DFT results

## IrRh2In4, (10-11) film, about 8 Å thick (on the ordered crystal's own axes)
MS-B86bl results
electronic density of states near the Fermi level (within about 0.2 eV): 0.620 states/eV per atom